Calculated properties

| crystal | symmetry | system | method | remark | result | experiment |
|---|---|---|---|---|---|---|
| Ge3N4 | I-43d | - | DFT (PBEsol) | doubtful | formation energy -0.10 eV per atom | Ge3N4 (phase not stated): formation enthalpy = -15.1 kcal/mol (298 K) |
| MnCoPtNi5 | Pmmm, orthorhombic | - | optB88-vdW | - | net magnetic moment 1.02 μB per atom | - |
| SnSiO4 | I41md, tetragonal | - | MACE-MPA-0+D3(BJ) (machine-learned potential) | - | lowest optical phonon at the zone centre (negative if imaginary) 121.3 cm⁻¹ | - |
| Mo2S2SeTe | P3m1, trigonal | +1% biaxial strain in the (0001) plane | PBE+rVV10L | - | mean electron effective mass 0.69 electron masses | - |
| CoCu | P-6m2 | -0.8% uniaxial strain along [11-20] | DFT (PBEsol) | - | lattice constant a 2.460 Å; lattice constant c 4.167 Å; density 9.369 g/cm³; mean distance to the nearest neighbour 2.438 Å; shortest distance from Co to its first shell of neighbours 2.438 Å; longest distance from Co to its first shell of neighbours 2.521 Å | - |
| CaMg2Sb2 | P-3m1 | +0.5% uniaxial strain along [11-20] | PBE+D3 | - | computed band gap 0.79 eV | - |
| K6SbBi | P-6m2, hexagonal | - | DFT (PBE) | - | formation energy -0.40 eV per atom | - |
| MnAuNiGe | F-43m, cubic | - | DFT (PBEsol) | - | lowest optical phonon at the zone centre (negative if imaginary) 79.02 cm⁻¹ | - |
| HfTaCSn | Pmm2 | - | optB88-vdW | - | density of states within about 0.2 eV of the Fermi level 0.662 states/eV per atom; mean Fermi velocity 3.164 10⁵ m/s | - |
| HfCuTeSe | R3m | at 8 GPa | MACE-MPA-0 (machine-learned potential) | - | volume 19.7 Å³ per atom | - |
| yttrium metaborate | Ibam, orthorhombic | -2.4% biaxial strain in the (100) plane | DFT (PBEsol) | - | hole mass (harmonic mean over directions) 2.916 m_e; energy relative to the unstrained cell 15.18 meV/atom; mean in-plane stress, positive in tension -10.88 GPa | - |
| Ti2N2O | Cmc21, orthorhombic | +0.75% biaxial strain in the (010) plane | SevenNet-l3i5 (machine-learned potential) | - | volume 16.8 Å³ per atom | - |
| TiWCN | R3m | - | PET-MAD-S 1.6 (machine-learned potential) | - | lowest optical phonon at the zone centre (negative if imaginary) 166.6 cm⁻¹ | - |
| Cd4SSeTe2 | Pm, monoclinic | at 1 GPa | DFT (PBEsol) | - | computed band gap 0.00 eV | - |
| Li7TaO6 | R3 | - | DFT (PBEsol) | - | formation energy -2.27 eV per atom | - |
| YSc4InN6 | Cm, monoclinic | +3.6% shear strain between [010] and [001] | DFT (r2SCAN) | - | lowest optical phonon at the zone centre (negative if imaginary) 117.7 cm⁻¹ | - |
| ZrTiNb4Si12 | P2, monoclinic | - | DFT (r2SCAN) | - | volume 14.8 Å³ per atom | - |
| MgZn3O4 | P3m1 | -2% biaxial strain in the (0001) plane | DFT (PBEsol) | - | volume 11.6 Å³ per atom | - |
| TaNb2N3 | Amm2, orthorhombic | +3% uniaxial strain along [010] | MACE-MPA-0 (machine-learned potential) | - | volume 11.1 Å³ per atom | - |
| BaAs2 | P6/mmm, hexagonal | - | PET-MAD-S 1.6 (machine-learned potential) | - | formation energy -0.89 eV per atom | - |
| In3Ga4AlAs8 | Pm, monoclinic | +2% biaxial strain in the (001) plane | DFT (PBE) | - | longest distance from In to its first shell of neighbours 2.678 Å; strain normal to the (001) plane -1.077 % | - |
| Ge7C | C2/m, monoclinic | +0.75% biaxial strain in the (001) plane | DFT-LDA | - | volume 19.8 Å³ per atom | - |
| TaWCN | R3m, rhombohedral | - | rSCAN | doubtful: it includes the strain energy of another functional's geometry | formation energy -0.43 eV per atom | - |
| CdMnSSe | R3m | +1% biaxial strain in the (0001) plane | DFT (PBEsol) | - | volume 19.5 Å³ per atom | - |
| NaLaZr2O6 | Amm2 | - | DFT (r2SCAN) | doubtful: it includes the strain energy of another functional's geometry | formation energy -3.49 eV per atom | - |
| Sr2HfPbO6 | Fm-3m | - | DFT-LDA | without LO-TO splitting | highest zone-center phonon frequency 854 cm⁻¹ | - |
| CoPdSi2 | P21 | -4.5% biaxial strain in the (001) plane | PBE+rVV10L | - | computed band gap 0.00 eV | - |
| Ca2TiMnO6 | P4/mmm, tetragonal | - | DFT (PBE) | not the ground state; doubtful | density of states within about 0.2 eV of the Fermi level 0.048 states/eV per atom; spin polarisation near the Fermi level 95.54 % | - |
| LuCu4Al8 | I4/mmm | - | MS2 | - | density of states within about 0.4 eV of the Fermi level 0.252 states/eV per atom | - |
| TaNbC2 | Cm, monoclinic | on the lattice of TaNbN2 | PW91 | - | density of states within about 0.4 eV of the Fermi level 0.315 states/eV per atom | - |
| In3GaSb4 | R3m, rhombohedral | - | PET-MAD-S 1.6 (machine-learned potential) | - | volume 33.5 Å³ per atom | - |
| InAlS3 | R-3, rhombohedral | - | SevenNet-0 (machine-learned potential) | - | shear modulus (Hill average) 16.50 GPa; Young's modulus (Hill average) 45.97 GPa; elastic constant C11 121.0 GPa; elastic constant C12 71.21 GPa; elastic constant C13 43.39 GPa; elastic constant C33 98.56 GPa | - |